Simulation summary

transition-state theory on r2SCAN+rVV10 run on clean (110) surface of tungsten, reaction 2 SiC4H11O3* → SiC4H10O3* + C4H10 + SiH2O3* at a full inhibitor layer of butyltrihydroxysilane (bound by Si(nBu)(OH)3 → SiC4H11O3* + ½ H2; 5.4 per nm²), supercell area of 1.48 nm² (remark: this method missed its lab check on layers' densities and losses; other bonds change too; the products may lie far above their lowest places; with estimated vibrations) finished: log10 of the backward rate constant (s⁻¹) at 250 °C = -10.9